Simulation summary

formula	space group	method	electron effective mass m* [m₀]
AlB2N2P	Amm2	rVV10	0.42